Computed values

compound  symmetry  case  theory  remark  result
ZrSi2  Cmcm  decohesion between adjacent (101) planes, C49 structure (c < a < b), atoms of the cut plane divided between the halves, one face ending in Si, the other in Zr and Si  r2SCAN  this cut was chosen for its relaxed work, and a flat one may break fewer bonds  broken-bond density 36.2 per nm²
tetragonal (P42/nmc) Hf0.5Zr0.5O2 with Sr on 6.25% of the cation sites and compensating vacancies on 3.12% of the O sites  -  clamped to the polar phase's (001) plane at +2% biaxial strain, in its own lowest orientation, one quasi-random Hf15Zr15Sr2O62 cell  r2SCAN+rVV10  the tetragonal cell is distorted, and is tetragonal only on average  density 7.734 g cm⁻³; effective frequency of the polar phonons 245 cm⁻¹
amorphous indium gallium zinc oxide with an atomic ratio of In:Ga:Zn = 3:2:1  -  O atom (bonded to 4 In at 2.12 to 2.50 Å), pristine structure from quench run 6  r2SCAN with semicore states  such values missed their lab check; a learned potential made the glass  C_Q (e²qQ/h) of ¹⁷O 3.91 MHz
sphalerite ZnSe  -  interstitial iron (Fe(i)), charge state +1, 3 unpaired electrons, free-carrier scattering neglected, defect concentration 1 × 10²⁰ cm⁻³  PBEsol (partly with r2SCAN force constants) + T-matrix and Boltzmann transport  the same calculation in r2SCAN missed its lab check on dopants that give free carriers; the defect's scattering is probably a little low; leaves out scattering by the defect's spin or reorientation  average phonon-defect relaxation rate 1/τ at 0.5 THz, force-constant change only 0.19 ns⁻¹; average phonon-defect relaxation rate 1/τ at 1 THz, force-constant change only 8.1 ns⁻¹; average phonon-defect relaxation rate 1/τ at 1.5 THz, force-constant change only 58 ns⁻¹; average phonon-defect relaxation rate 1/τ at 2 THz, force-constant change only 47 ns⁻¹; average phonon-defect relaxation rate 1/τ at 3 THz, force-constant change only 30 ns⁻¹
indium zinc oxide (amorphous, 2 In per 1 Zn)  -  In atom (bonded to 4 O; to 5 O without the defect; 2.56 Å from the defect) at an O vacancy (charge +2; the missing O was bonded to 3 In and 1 Zn; nearest metals In at 2.0 Å, Zn at 2.4 Å, In at 2.5 Å, In at 2.6 Å and Zn at 3.2 Å)  HSE06 on r2SCAN geometries  such values missed their lab check, which had only other elements; a learned potential made the glass  C_Q (e²qQ/h) of ¹¹⁵In 260 MHz
TiSi2  Fddd  C54 phase, b < a < c setting, under hydrostatic tension  r2SCAN  past the first instability in r2SCAN  d_min(Ti–Si) at peak stress (neighbor pairs of the unstrained lattice) 2.75 Å; largest separation of initially neighbouring titanium and silicon atoms at the highest stress reached 3.20 Å; shortest Si–Si bond length at peak stress among bonds present in the unstrained crystal 2.66 Å; maximum Si-Si distance at maximum stress among pairs that are neighbors at zero strain 3.14 Å
rocksalt MgO  -  rhenium-for-magnesium substitution (ReMg), net magnetization 2 μB (q = +1), 1 μB (q = 0)  DD-r2SCAN  such values missed their lab check  reorganization energy in charge state +1, from the optimized geometry of charge state 0 1.29 eV; S (q = +1, from the q = 0 geometry) 16; effective phonon energy at charge +1, +1/0 configuration coordinate 79 meV; reorganization energy in charge state 0, from the optimized geometry of charge state +1 1.27 eV; S (q = 0, from the q = +1 geometry) 16; effective phonon energy at charge 0, +1/0 configuration coordinate 77 meV
clean TiN(100) surface  -  C atom (in C4H10AlO; bonded to 3 H and Al) of the adsorbed product of the step AlMe2(OiPr) → AlMe(OiPr)* + Me*, 0.86 nm⁻² coverage  RPBE ΔSCF on r2SCAN+rVV10 geometries  its lab check passed, but had no case like this; the program warned about the relaxation's electronic state; the product may have lower forms; the hole is probably overscreened in this small cell  C 1s binding energy (referenced to the Fermi level, calibrated to one measured line) 284.73 eV
4H-SiC  P63mc  boron-for-carbon substitution adjacent to a magnesium-for-silicon substitution (BC–MgSi), hexagonal (h) Si site and quasicubic (k) C site, spin moment 2 μB (q = +1) and 1 μB (q = 0), metastable at q = +1  HISS  one charge is never the lowest (negative U); such values missed their lab check  vertical PL energy, conduction band electron captured by the defect at q = +1 2.80 eV; vertical photoionisation energy for electron release from charge state 0 3.61 eV; vertical transition energy for radiative hole capture, initial charge state 0 0.08 eV; vertical optical ionization energy, hole to the valence band, initial charge state +1 0.88 eV
α-cristobalite SiO2(101) with 4.9 single silanols per nm²  -  C atom (in C10H10LaO3; bonded to H, O and 2 C; one of 2 alike) of the adsorbed product of the step O-La(C5H5)2* + O3 → O-La(C5H5)(C5H5O3)* (earlier: LaCp3 binds at O-H and loses Cp as CpH), coverage 0.61 per nm²  HSE06 ΔSCF on r2SCAN+rVV10 geometries  its lab check passed, but had no case like this; the product may have lower forms; less sure, as electrons probably drifted into a level that the hole pulls down  C 1s core ionization energy (relative to the vacuum level of the surface with no adsorbate, calibrated using one experimental peak) 291.45 eV
added V atom in a-Ni60Nb40  -  initial guess: largest voids, structure relaxed, mean across sites  RPBE on r2SCAN geometries  the same calculation in r2SCAN missed its lab check; a learned potential made the glass; single hops understate the barrier to diffusion  minimum migration energy for one hop 1.16 eV
Rh(C2H4)2(acac) adsorbed on Rh(211) precovered with 7.3 CO per nm²  -  1.78 nm² cell, acac: acetylacetonate  r2SCAN+rVV10//rev-vdW-DF2  the same calculation in rev-vdW-DF2 missed its lab check on clean surfaces; the slab's lower magnetic state isn't used; it binds differently on the clean surface  change in E_ads with respect to the pristine surface (positive = less strongly bound) 1.27 eV